According to HSE06, Fe3Ir [#123] has a net magnetic moment μ of 2.46 μ_B/atom.